1. CdKSb (space group No. 129): PBE0 computed bandgap 0.00 eV